Q: What does r2SCAN+rVV10 give for non-crystalline ZrO<sub>2</sub>–HfO<sub>2</sub>–Sc<sub>2</sub>O<sub>3</sub>–Ta<sub>2</sub>O<sub>5</sub> (67.1 mol% ZrO<sub>2</sub>, 17.3 mol% HfO<sub>2</sub>, 8.1 mol% Sc<sub>2</sub>O<sub>3</sub>, 7.5 mol% Ta<sub>2</sub>O<sub>5</sub>) (remark: a learned potential made the glass)?
A: The clamped-ion relative permittivity is 4.62 and the static dielectric constant is 23.6.

Task: estimate the r2SCAN+rVV10 result for non-crystalline As<sub>26</sub>Sb<sub>40</sub>Se<sub>34</sub> (at.%) (remark: a learned potential made the glass).
Answer: clamped-ion relative permittivity 16.4 and static dielectric constant 35.1

Task: estimate the r2SCAN+rVV10 result for non-crystalline Si<sub>0.61</sub>Y<sub>0.39</sub>O<sub>1.08</sub>N<sub>0.48</sub> (remark: a learned potential made the glass).
Answer: clamped-ion relative permittivity 3.48 and static dielectric constant 11.2

Q: What does r2SCAN+rVV10 give for amorphous Sn50Zn34Al16 oxide (remark: a learned potential made the glass)?
A: The clamped-ion relative permittivity is 4.03 and the static dielectric constant is 14.9.

Q: What does r2SCAN+rVV10 give for non-crystalline La<sub>0.46</sub>Hf<sub>0.38</sub>Si<sub>0.16</sub>O<sub>1.62</sub>N<sub>0.1</sub> (remark: a learned potential made the glass)?
A: The clamped-ion relative permittivity is 4.05 and the static dielectric constant is 19.9.

Q: What does r2SCAN+rVV10 give for non-crystalline Si<sub>0.71</sub>B<sub>0.21</sub>Ca<sub>0.08</sub>O<sub>1.32</sub>N<sub>0.33</sub> (remark: a learned potential made the glass)?
A: The clamped-ion relative permittivity is 2.47 and the static dielectric constant is 5.23.

Task: estimate the r2SCAN+rVV10 result for non-crystalline SiO<sub>2</sub>–La<sub>2</sub>O<sub>3</sub>–MgO (67.1 mol% SiO<sub>2</sub>, 22 mol% La<sub>2</sub>O<sub>3</sub>, 11 mol% MgO) (remark: a learned potential made the glass).
Answer: clamped-ion relative permittivity 3.02 and static dielectric constant 12.1

Q: What does r2SCAN+rVV10 give for non-crystalline Al<sub>2</sub>O<sub>3</sub>–SiO<sub>2</sub>–HfO<sub>2</sub>–ZrO<sub>2</sub> (24.2 mol% Al<sub>2</sub>O<sub>3</sub>, 38.5 mol% SiO<sub>2</sub>, 26.1 mol% HfO<sub>2</sub>, 11.2 mol% ZrO<sub>2</sub>) (remark: a learned potential made the glass)?
A: The clamped-ion relative permittivity is 3.15 and the static dielectric constant is 9.61.

Q: What does r2SCAN+rVV10 give for non-crystalline Al<sub>2</sub>O<sub>3</sub>–TiO<sub>2</sub> (75.4 mol% Al<sub>2</sub>O<sub>3</sub>, 24.6 mol% TiO<sub>2</sub>) (remark: a learned potential made the glass)?
A: The clamped-ion relative permittivity is 3.18 and the static dielectric constant is 10.5.

Task: estimate the r2SCAN+rVV10 result for non-crystalline As<sub>38</sub>Te<sub>25</sub>Se<sub>37</sub> (at.%) (remark: a learned potential made the glass).
Answer: clamped-ion relative permittivity 10.6 and static dielectric constant 15.5

Task: estimate the r2SCAN+rVV10 result for amorphous In77Zn23 oxide (remark: a learned potential made the glass).
Answer: clamped-ion relative permittivity 4.54 and static dielectric constant 16.0

Task: estimate the r2SCAN+rVV10 result for non-crystalline HfO<sub>2</sub>–Nb<sub>2</sub>O<sub>5</sub>–Al<sub>2</sub>O<sub>3</sub>–La<sub>2</sub>O<sub>3</sub> (68.4 mol% HfO<sub>2</sub>, 15.1 mol% Nb<sub>2</sub>O<sub>5</sub>, 9.2 mol% Al<sub>2</sub>O<sub>3</sub>, 7.2 mol% La<sub>2</sub>O<sub>3</sub>) (remark: a learned potential made the glass).
Answer: clamped-ion relative permittivity 4.26 and static dielectric constant 21.0

Task: estimate the r2SCAN+rVV10 result for amorphous P11Se89 (remark: a learned potential made the glass).
Answer: clamped-ion relative permittivity 7.55 and static dielectric constant 10.4

Task: estimate the r2SCAN+rVV10 result for non-crystalline HfO<sub>2</sub>–ZrO<sub>2</sub>–Ta<sub>2</sub>O<sub>5</sub>–Nb<sub>2</sub>O<sub>5</sub> (46.9 mol% HfO<sub>2</sub>, 29.6 mol% ZrO<sub>2</sub>, 13 mol% Ta<sub>2</sub>O<sub>5</sub>, 10.5 mol% Nb<sub>2</sub>O<sub>5</sub>) (remark: a learned potential made the glass).
Answer: clamped-ion relative permittivity 4.59 and static dielectric constant 22.6

Task: estimate the r2SCAN+rVV10 result for non-crystalline Si<sub>0.68</sub>Al<sub>0.26</sub>Ca<sub>0.06</sub>O<sub>0.81</sub>N<sub>0.66</sub> (remark: a learned potential made the glass).
Answer: clamped-ion relative permittivity 3.16 and static dielectric constant 7.44

Q: What does r2SCAN+rVV10 give for non-crystalline ZrO<sub>2</sub>–La<sub>2</sub>O<sub>3</sub>–BaO (66.7 mol% ZrO<sub>2</sub>, 23.5 mol% La<sub>2</sub>O<sub>3</sub>, 9.9 mol% BaO) (remark: a learned potential made the glass)?
A: The clamped-ion relative permittivity is 4.31 and the static dielectric constant is 22.9.

Task: estimate the r2SCAN+rVV10 result for non-crystalline Si<sub>93</sub>O<sub>7</sub> (at.%, 2.376 g/cc) (remark: a learned potential made the glass).
Answer: clamped-ion relative permittivity 19.1 and static dielectric constant 21.4

Task: estimate the r2SCAN+rVV10 result for non-crystalline ZrO<sub>2</sub>–TiO<sub>2</sub>–HfO<sub>2</sub>–Y<sub>2</sub>O<sub>3</sub> (49.7 mol% ZrO<sub>2</sub>, 32.8 mol% TiO<sub>2</sub>, 11.6 mol% HfO<sub>2</sub>, 5.8 mol% Y<sub>2</sub>O<sub>3</sub>) (remark: a learned potential made the glass).
Answer: clamped-ion relative permittivity 4.75 and static dielectric constant 23.7

Task: estimate the r2SCAN+rVV10 result for non-crystalline In<sub>2</sub>O<sub>3</sub>-ZnO (molar ratio 61.3:38.7) (remark: a learned potential made the glass).
Answer: clamped-ion relative permittivity 4.54 and static dielectric constant 15.7

Task: estimate the r2SCAN+rVV10 result for non-crystalline Ga<sub>2</sub>O<sub>3</sub>–ZnO–MgO (46 mol% Ga<sub>2</sub>O<sub>3</sub>, 46.7 mol% ZnO, 7.3 mol% MgO) (remark: a learned potential made the glass).
Answer: clamped-ion relative permittivity 3.61 and static dielectric constant 11.7

Task: estimate the r2SCAN+rVV10 result for non-crystalline In<sub>2</sub>O<sub>3</sub>–Al<sub>2</sub>O<sub>3</sub>–SiO<sub>2</sub> (54.6 mol% In<sub>2</sub>O<sub>3</sub>, 30.6 mol% Al<sub>2</sub>O<sub>3</sub>, 14.8 mol% SiO<sub>2</sub>) (remark: a learned potential made the glass).
Answer: clamped-ion relative permittivity 3.70 and static dielectric constant 13.1

Task: estimate the r2SCAN+rVV10 result for non-crystalline B<sub>28</sub>C<sub>72</sub> (at.%, 2.901 g/cc) (remark: a learned potential made the glass).
Answer: clamped-ion relative permittivity 13.3 and static dielectric constant 18.3

Task: estimate the r2SCAN+rVV10 result for non-crystalline B<sub>47</sub>C<sub>7</sub>H<sub>5</sub>N<sub>41</sub> (2.951 g/cc) (remark: a learned potential made the glass).
Answer: clamped-ion relative permittivity 5.28 and static dielectric constant 9.87

Q: What does r2SCAN+rVV10 give for non-crystalline Ge<sub>40</sub>Te<sub>27</sub>S<sub>33</sub> (at.%) (remark: a learned potential made the glass)?
A: The clamped-ion relative permittivity is 9.95 and the static dielectric constant is 15.8.

Q: What does r2SCAN+rVV10 give for non-crystalline Y<sub>2</sub>O<sub>3</sub>–HfO<sub>2</sub>–ZrO<sub>2</sub> (24.2 mol% Y<sub>2</sub>O<sub>3</sub>, 38.5 mol% HfO<sub>2</sub>, 37.3 mol% ZrO<sub>2</sub>) (remark: a learned potential made the glass)?
A: The clamped-ion relative permittivity is 4.33 and the static dielectric constant is 24.1.

Q: What does r2SCAN+rVV10 give for amorphous In58Sn33Ga9 oxide (remark: a learned potential made the glass)?
A: The clamped-ion relative permittivity is 4.35 and the static dielectric constant is 16.0.

Task: estimate the r2SCAN+rVV10 result for non-crystalline Ge<sub>40</sub>As<sub>22</sub>Se<sub>38</sub> (at.%) (remark: a learned potential made the glass).
Answer: clamped-ion relative permittivity 14.1 and static dielectric constant 21.2

Q: What does r2SCAN+rVV10 give for non-crystalline Si<sub>0.62</sub>B<sub>0.28</sub>Al<sub>0.1</sub>O<sub>0.53</sub>N<sub>0.86</sub> (remark: a learned potential made the glass)?
A: The clamped-ion relative permittivity is 3.33 and the static dielectric constant is 6.59.

Q: What does r2SCAN+rVV10 give for non-crystalline As<sub>13</sub>Se<sub>87</sub> (at.%) (remark: a learned potential made the glass)?
A: The clamped-ion relative permittivity is 7.57 and the static dielectric constant is 9.11.

Task: estimate the r2SCAN+rVV10 result for amorphous Ta55Nb45 oxide (remark: a learned potential made the glass; the cells have voids).
Answer: clamped-ion relative permittivity 4.26 and static dielectric constant 22.8

Q: What does r2SCAN+rVV10 give for amorphous Hf55La36Ta9 oxide (remark: a learned potential made the glass)?
A: The clamped-ion relative permittivity is 4.32 and the static dielectric constant is 23.7.

Task: estimate the r2SCAN+rVV10 result for non-crystalline Se<sub>90</sub>Si<sub>10</sub> (remark: a learned potential made the glass).
Answer: clamped-ion relative permittivity 6.39 and static dielectric constant 7.75